DFT results

Calculations on tetragonal CaPt₂Au₄ [I4/mmm, #139] (+1.2% uniaxial strain along [110]) with r²SCAN yield an average lateral strain of -0.365 %. With r²SCAN, we obtain for tetragonal Sr₂Au₁₀AlGa [P4̄m2, #115] (-2% uniaxial strain along [001]) an average lateral strain of 0.688 %. With r²SCAN, we obtain for Sn3Si2 [R3m] (+0.8% uniaxial strain along [11-20]) an average lateral strain of -0.227 %. With r2SCAN+rVV10, we obtain for Cu2CrSe4 [I-42m] (+2% uniaxial strain along [001]) an average lateral strain of -0.246 %.